FeCoNi3 (space group Cmcm) by DFT (r2SCAN) -> volume per atom 10.8 A^3/atom
Mg3V2O8 (space group Cmce) by DFT (r2SCAN) -> shear modulus G 71 GPa, elastic modulus (E) 177 GPa
Ti4N3 (space group R-3m) by DFT (r2SCAN) -> E_f -1.72 eV atom⁻¹
Sc(TeO3)F (space group P21/m), (100) surface by DFT (r2SCAN) -> surface energy γ 0.46 J m-2
CuCd2GaS4 (space group I-4) by DFT (r2SCAN) -> magnetic moment 0.00 μ_B/atom
Ag2Nb4O11 (space group Cc), (100)-oriented surface by HSE06, as a correction to r²SCAN (remark: from the mean of two faces 0.9 eV apart) -> electron affinity (EA) from the HSE06 hybrid functional 4.84 eV, HSE06 depth of the valence band maximum below the vacuum level 8.60 eV
La2ZnSnBi3 (space group P-4m2), (112) surface by DFT (r2SCAN) (remark: on (112), N next to La, H to La and Zn) -> energy barrier for NH3 dissociation from the molecularly adsorbed state (r²SCAN) 1.19 eV, r2SCAN activation energy for NH3 dissociation from the gas phase 0.15 eV, energy of dissociatively adsorbed NH3 with adjacent fragments, using the r²SCAN functional -0.84 eV, r2SCAN transition-state energy for NH3 dissociation 0.151 eV
hcp Tm, no spin by DFT (r2SCAN) -> E_f 0.00 eV atom⁻¹
Ba2Sb2O5 (space group Pnma), neutral Ba vacancy by DFT (r2SCAN) -> total magnetic moment change ΔM upon vacancy formation 0.99 μ_B
HfOS (space group P213) by DD-RSH-CAM with spin-orbit coupling -> calculated DD-RSH-CAM Eg(min. direct) − Eg(fundamental) 0.80 eV
Fe5Si2B (space group I4/mcm) by DFT-PBEsol -> shear modulus G 121 GPa, elastic modulus (E) 305 GPa
zinc-blende BePo (space group F-43m) by RPA on RPBE's orbitals, for r²SCAN's lowest face -> surface energy in the random phase approximation 0.48 J m-2